{"formula": "Mo2WNbSe8", "sg": "P-6m2", "case": "neutral W-on-Se antisite (site 4 of 4), 36-atom cell", "xc": "GFN1-xTB (tight binding)", "electronic DOS in a window of about ±0.4 eV centered on the Fermi energy [states/eV per atom]": 0.442}
{"formula": "MoNbCN", "sg": "R3m", "case": "Mo-site W, 1 in 7", "xc": "LDA", "electronic DOS in a window of about ±0.4 eV centered on the Fermi energy [states/eV per atom]": 0.383}
{"formula": "Nb", "sg": "Im-3m", "xc": "PBE", "electronic DOS in a window of about ±0.4 eV centered on the Fermi energy [states/eV per atom]": 1.341}
{"formula": "rock salt titanium nitride", "sg": "Fm-3m", "xc": "AM05", "electronic DOS in a window of about ±0.4 eV centered on the Fermi energy [states/eV per atom]": 0.396}
{"formula": "Hf2V2GeSi", "sg": "P4mm", "case": "Zr substituting for V, 1 in 8", "xc": "PBEsol", "electronic DOS in a window of about ±0.4 eV centered on the Fermi energy [states/eV per atom]": 0.495}
{"formula": "iron (Fe)", "sg": "I4/mmm", "xc": "optB86b-vdW", "electronic DOS in a window of about ±0.4 eV centered on the Fermi energy [states/eV per atom]": 1.335, "maximum local spin moment [μB]": 1.496, "lab value": "Fe (fcc, Fm-3m): ordered moment 0.7 μB (for Fe, metastable fcc phase)"}
{"formula": "silver arsenate (Ag3AsO4)", "sg": "P-43n", "case": "neutral interstitial O, 32-atom cell", "xc": "PBEsol", "electronic DOS in a window of about ±0.4 eV centered on the Fermi energy [states/eV per atom]": 0.408}
{"formula": "Pt2CoSi6", "sg": "Immm", "xc": "r2SCAN", "electronic DOS in a window of about ±0.4 eV centered on the Fermi energy [states/eV per atom]": 0.155}
{"formula": "Sn2Si", "sg": "Imma", "case": "Al substituting for Sn (next to 4 Sn), 1 in 20", "xc": "r2SCAN", "electronic DOS in a window of about ±0.4 eV centered on the Fermi energy [states/eV per atom]": 0.133}
{"formula": "PtCo2Fe", "sg": "Pmmm", "xc": "PBEsol", "electronic DOS in a window of about ±0.4 eV centered on the Fermi energy [states/eV per atom]": 1.119, "spin polarization near EF [%]": -44.01, "maximum local spin moment [μB]": 2.654}
{"formula": "WReO6", "sg": "Pmma", "xc": "r2SCAN", "electronic DOS in a window of about ±0.4 eV centered on the Fermi energy [states/eV per atom]": 0.130}
{"formula": "Hg2STe", "sg": "R3m", "case": "Te-site Sb, 1 in 7", "xc": "PBE", "electronic DOS in a window of about ±0.4 eV centered on the Fermi energy [states/eV per atom]": 0.168}
{"formula": "GaLi2", "sg": "Cmcm", "xc": "PBEsol", "electronic DOS in a window of about ±0.4 eV centered on the Fermi energy [states/eV per atom]": 0.254}
{"formula": "sodium iron arsenide (NaFeAs)", "sg": "P4/nmm", "case": "neutral vacancy on the Fe sublattice, 24-atom cell", "xc": "r²SCAN+rVV10", "electronic DOS in a window of about ±0.4 eV centered on the Fermi energy [states/eV per atom]": 0.543}
{"formula": "Ga2PdLi", "sg": "Fm-3m", "case": "neutral Pd-on-Ga antisite, 32-atom cell", "xc": "LDA", "electronic DOS in a window of about ±0.4 eV centered on the Fermi energy [states/eV per atom]": 0.274}
{"formula": "Li2AuP", "sg": "P63/mmc", "xc": "PBE", "electronic DOS in a window of about ±0.4 eV centered on the Fermi energy [states/eV per atom]": 0.081}
{"formula": "Ni6IrCoGe4Si4", "sg": "Pm", "xc": "LDA", "electronic DOS in a window of about ±0.4 eV centered on the Fermi energy [states/eV per atom]": 0.333}
{"formula": "IrAgSi2", "sg": "Pmn21", "case": "Co substituting for Ir, 12.5% Co", "xc": "vdW-DF", "electronic DOS in a window of about ±0.4 eV centered on the Fermi energy [states/eV per atom]": 0.356}
{"formula": "Ni2CoSi6", "sg": "P-3m1", "xc": "PBE", "electronic DOS in a window of about ±0.4 eV centered on the Fermi energy [states/eV per atom]": 0.209}
{"formula": "Ti2HfN3", "sg": "P-3m1", "case": "Ti-site Mo, 12.5% Mo", "xc": "LDA", "electronic DOS in a window of about ±0.4 eV centered on the Fermi energy [states/eV per atom]": 0.379}
{"formula": "niobium monohydride (NbH)", "sg": "I4/mmm", "xc": "PBEsol", "electronic DOS in a window of about ±0.4 eV centered on the Fermi energy [states/eV per atom]": 0.505}
{"formula": "SnTaSe4", "case": "2D sheet", "xc": "WC", "electronic DOS in a window of about ±0.4 eV centered on the Fermi energy [states/eV per atom]": 0.346}
{"formula": "Ni3CoSi8", "sg": "Pmmm", "case": "Si-site As (next to 2 Co, 2 Ni and 6 Si), 12.5% As", "xc": "PBE", "electronic DOS in a window of about ±0.4 eV centered on the Fermi energy [states/eV per atom]": 0.280}
{"formula": "AlGa3As2N2", "sg": "Pm", "xc": "PBE", "electronic DOS in a window of about ±0.4 eV centered on the Fermi energy [states/eV per atom]": 0.061}